First-principles data

Formula & Space group & Theory & Result \\
\hline
Sr2CuO3 & Immm & r2SCAN+rVV10 & mass density 5.55 g/cm³; formation energy with respect to competing phases -35 meV/atom; E_coh per atom 5.14 eV per atom \\
ScPd5H3 & Amm2, #38 & PBEsol & mass density 9.82 g/cm³; Fermi-level density of states 0.19 per eV per atom \\
KBBr4 & Pnna, #52 & r2SCAN & mass density 3.25 g/cm³; formation energy with respect to competing phases 20 meV/atom; E_coh per atom 3.12 eV per atom \\
Sr4Mg3Hg & Im-3m, #229 & r2SCAN & mass density 3.68 g/cm³; formation energy with respect to competing phases 57 meV/atom; E_coh per atom 1.76 eV per atom; Fermi-level density of states 0.84 per eV per atom \\